r²SCAN predicts that Ag2PtF6 (P42/mnm, tetragonal) has a gap slope with pressure of -41.6 meV/GPa, a calculated gap slope with log volume of 2.09 eV, a calculated least direct gap slope with log volume of 1.98 eV and a hydrostatic bulk modulus of 50.3 GPa. r2SCAN+U predicts that CeMn3Cr4O12 (Im-3, cubic) has a gap slope with pressure of 8.9 meV/GPa, a calculated gap slope with log volume of -1.96 eV, a log moment slope with log volume of 0.20 and a hydrostatic bulk modulus of 219 GPa. r2SCAN+rVV10 predicts that Tl2SiS3 (P-1, triclinic) has a gap slope with pressure of -136 meV/GPa, a calculated gap slope with log volume of 2.90 eV, a calculated least direct gap slope with log volume of 2.42 eV and a hydrostatic bulk modulus of 21.3 GPa. r²SCAN gives AgSO4 (P-1, triclinic) a gap slope with pressure of 14.5 meV/GPa, a calculated gap slope with log volume of -0.37 eV, a calculated least direct gap slope with log volume of -0.46 eV, a log moment slope with log volume of -0.10 and a hydrostatic bulk modulus of 25.2 GPa. r2SCAN+rVV10 predicts that C2H6K3O8P (P-1, triclinic) has a gap slope with pressure of 95.9 meV/GPa, a calculated gap slope with log volume of -2.82 eV, a calculated least direct gap slope with log volume of -2.95 eV and a hydrostatic bulk modulus of 29.4 GPa. r2SCAN+rVV10 gives BaYAgSe3 (P21/m, monoclinic) a gap slope with pressure of -37.7 meV/GPa, a calculated gap slope with log volume of 1.70 eV, a calculated least direct gap slope with log volume of 1.04 eV and a hydrostatic bulk modulus of 45.2 GPa. r2SCAN+U predicts that CaCrF4 (I4/mcm, tetragonal) has a gap slope with pressure of -2.9 meV/GPa, a calculated gap slope with log volume of 0.24 eV, a calculated least direct gap slope with log volume of 0.24 eV, a log moment slope with log volume of 0.03 and a hydrostatic bulk modulus of 83.8 GPa. r2SCAN+U predicts that La4Ti5Si4O22 (C2/m, monoclinic) has a gap slope with pressure of -19.3 meV/GPa, a calculated gap slope with log volume of 3.00 eV, a calculated least direct gap slope with log volume of 3.09 eV, a log moment slope with log volume of 0.43 and a hydrostatic bulk modulus of 155 GPa. r2SCAN+rVV10 gives La3MnGaSe7 (P63, hexagonal) a gap slope with pressure of -10.7 meV/GPa, a calculated gap slope with log volume of 0.57 eV, a calculated least direct gap slope with log volume of 0.38 eV, a log moment slope with log volume of 0.15 and a hydrostatic bulk modulus of 53.2 GPa. r²SCAN gives Y6RhO12 (R-3, rhombohedral) a gap slope with pressure of -11.7 meV/GPa, a calculated gap slope with log volume of 1.80 eV, a calculated least direct gap slope with log volume of 1.91 eV, a log moment slope with log volume of 0.18 and a hydrostatic bulk modulus of 154 GPa. r2SCAN+rVV10 predicts that MnPS3 (C2/m) has a gap slope with pressure of -96.5 meV/GPa, a calculated gap slope with log volume of 2.57 eV, a calculated least direct gap slope with log volume of 2.19 eV, a log moment slope with log volume of 0.08 and a hydrostatic bulk modulus of 26.6 GPa. r²SCAN gives BaCdPF (P4/nmm, tetragonal) a gap slope with pressure of -3.4 meV/GPa, a calculated gap slope with log volume of 0.18 eV, a calculated least direct gap slope with log volume of 0.18 eV and a hydrostatic bulk modulus of 52.1 GPa.